* amorphous-phase HfSiO4, reaction Si-O + HBr → Si-Br + H-O of one molecule with one Si-O bond, attack on Si in one SiO4 unit, breaking a representative 1.63 Å bond to the O that bridges 1 Si and 1 Hf at 137°: PBE0-D3(BJ) on r2SCAN+rVV10 geometries (remark: a learned potential made the glass; the molecule splits at another bond first) computed gap of the cell at Γ (in the product) 6.88 eV
* amorphous SiO2 with one OH group to six Si (modelled as Si36O75H6), reaction Si-O + HBr → Si-Br + H-O of one molecule with one Si-O bond, at one 1.61 Å bond picked for a low product, with the attacked Si bonded to 4 O, and the leaving O to 2 Si at an angle of 141° to the bond: PBE0-D3(BJ) on r2SCAN+rVV10 geometries (remark: the glass is a bond-switching model) computed gap of the cell at Γ (before the molecule comes) 8.18 eV, computed gap of the cell at Γ (with the molecule beside it, before it reacts) 6.80 eV, computed gap of the cell at Γ (at the transition state) 6.08 eV, computed gap of the cell at Γ (in the product) 7.28 eV
* amorphous-phase Al3O3N, reaction Al-O + HBr → Al-Br + H-O of one molecule with one Al-O bond, at one Al–O bond (1.74 Å) chosen for its low-lying transition state, where the attacked Al has 2 O and 2 N neighbors and the leaving O has 3 Al, at 90° and 124° to the bond: PBE0-D3(BJ) on r2SCAN+rVV10 geometries (remark: a learned potential made the glass) computed gap of the cell at Γ (before the molecule comes) 5.35 eV
* amorphous-phase Ta3N5, reaction Ta-N + HBr → Ta-Br + H-N of one molecule with one Ta-N bond, single 1.93 Å bond picked for low TS energy, attacked Ta 6-fold coordinated by N, leaving N 2-fold coordinated by Ta, bond angle at that N 145°: PBE0-D3(BJ) on r2SCAN+rVV10 geometries (remark: a learned potential made the glass) computed gap of the cell at Γ (before the molecule comes) 3.08 eV
* amorphous-phase As2Se3, reaction As-As + HCl → As-Cl + H-As of one molecule with one As-As bond, representative 2.5 Å As–As bond, attacked As with 2 Se + 1 As neighbours, leaving As with 2 Se + 1 As at 89° and 101° to the bond: PBE0-D3(BJ) on r2SCAN+rVV10 geometries (remark: a learned potential made the glass; the highest of 2 saddles) computed gap of the cell at Γ (at the transition state) 2.33 eV
* amorphous-phase Hf2Si2O5N2, reaction Si-N + H2 → Si-H + H-N of one molecule with one Si-N bond, at one Si–N bond (1.71 Å) chosen for its low-lying transition state, where the attacked Si has 2 O and 2 N neighbors and the leaving N has 1 Si and 3 Hf, at 84°, 123° and 134° to the bond: PBE0-D3(BJ) on r2SCAN+rVV10 geometries (remark: a learned potential made the glass) computed gap of the cell at Γ (before the molecule comes) 4.85 eV, computed gap of the cell at Γ (with the molecule beside it, before it reacts) 4.87 eV
* a-Si:H (10% H, H12Si108 cell), reaction Si-H + H2S → Si-SH + H2 of one molecule with one Si-H bond, d(Si–H) = 1.49 Å for a single typical bond, attacked Si: 1 H, 3 Si, leaving H: 1 Si: PBE0-D3(BJ) on r2SCAN+rVV10 geometries (remark: a learned potential made the glass) computed gap of the cell at Γ (before the molecule comes) 2.33 eV, computed gap of the cell at Γ (with the molecule beside it, before it reacts) 2.22 eV, computed gap of the cell at Γ (at the transition state) 2.06 eV, computed gap of the cell at Γ (in the product) 2.31 eV
* amorphous-phase LaAlO3, reaction La-O + HCl → La-Cl + H-O of one molecule with one La-O bond, reacting bond 2.6 Å, picked for a low product, attacked La CN(O) = 7, leaving O CN(La) = 4, angles to the bond 97°/113°/126°: r2SCAN+rVV10 (remark: a learned potential made the glass) computed gap of the cell at Γ (before the molecule comes) 4.14 eV